Crystal & Symmetry & System & Functional & Work function [eV] \\
\hline
(110) MgLaSi$_2$ surface & I4$_1$/amd & 6.0 Å film & r2SCAN+SOC & 3.47 \\
RaCrS2 & P4/nmm & (001) surface, 9.1 Å film & r2SCAN & 2.91 \\